Simulation summary

At the PBEsol level, BiCd2O6Sb in R3, no. 146 shows a mean atomic volume of 13.6 Å3/atom. According to r²SCAN, a neutral Sr vacancy (site 2 of 2) in Sr8AuP5 in I-4 (28-atom cell) has a mean outward relaxation of the nearest neighbours around the defect of -0.007 Å and a maximum change in position of a host atom of 1.963 Å. At the r²SCAN level, niobium gallium carbide in R-3m, no. 166 shows a computed energy band gap of 0.00 eV. According to r²SCAN+D3(BJ), a neutral vacant Cu site (site 2 of 6) in ordered Mg0.75Zn0.25Cu2 in Cm, no. 8 (36-atom simulation cell, with respect to the elemental phases) (remark: doubtful: it includes the strain energy of another functional's geometry) has a formation energy of 1.35 eV. At the CHGNet 0.3.0 (machine-learned potential) level, the (11-20) surface plane of CoW in R-3m, no. 166 (4.0 Å slab) shows an E_surf of 2.29 J/m^2. According to HSE12s, a neutral Nb vacancy (site 3 of 3) in Ta3Nb5 in P4/mmm (32-atom cell) has a DOS near E_F (about ±0.4 eV) of 1.163 states/eV per atom. According to HSE06, a (100) thin film of GeO4Ti (film thickness ~9 Å, plane indexed on the ordered lattice, Hf replacing the outermost Ti atoms) has a computed direct gap E_g,dir of 4.359 eV. At the r²SCAN level, Sr3SiO in Imma shows an E_f of -1.50 eV atom⁻¹. According to vdW-DF3-opt2, a neutral Ti interstitial in NbTi3O8 in Pmm2 (24-atom cell, from the pure elements) (remark: doubtful: it includes the strain energy of another functional's geometry) has a formation energy of 1.44 eV. At the PBEsol level, a neutral vacant In site in Ag5CaIn in I-4m2, no. 119 (28-atom simulation cell, with respect to the elemental phases) shows a formation energy of 1.63 eV. At the SCAN level, a neutral vacant Pd site in O2PdRa in Cmcm, no. 63 (32-atom simulation cell, with respect to the elemental phases) (remark: doubtful: it includes the strain energy of another functional's geometry) shows a formation energy of 1.31 eV. At the MEAM (force field) level, CoFe5Mn3 in Imm2, no. 44 shows an arithmetic mean of the Voigt and Reuss shear moduli of 69.29 GPa, an E_Hill of 181.8 GPa, a maximum zone-centre phonon frequency ω_max of the modelled cell of 271.8 cm⁻¹, a Poisson's ratio from the Hill-averaged bulk and shear moduli of 0.312, an aggregate compressional wave velocity V_P of 5.684 km/s and a v_t (polycrystal) of 2.970 km/s. According to r²SCAN, substitutional Nb on the Ti site in ordered Zr0.5Ti0.5B2 in P6/mmm, no. 191 (25% Nb-doped) has a lattice constant a of 3.106 Å, a unit cell dimension c of 6.808 Å, an average distance from the dopant site to its 12 nearest neighbors of 2.417 Å and a per-atom volume change ΔV/V_0 of 0.923 %. According to r²SCAN+rVV10, substitutional Ge on the Ni site in L12 FeNi3 in Pm-3m, no. 221 (1 of 24 replaced) (remark: doubtful) has a total spin moment per cell of 41.14 μB. According to HSE06, substitutional Sn on the Bi site in BiO6Sr3 in R-3, no. 148 (1 of 4 replaced) has a DOS near E_F (about ±0.4 eV) of 0.861 states/eV per atom. According to r²SCAN, Pb5SSeTe3 in Imm2, no. 44 has an E_f of -0.54 eV atom⁻¹.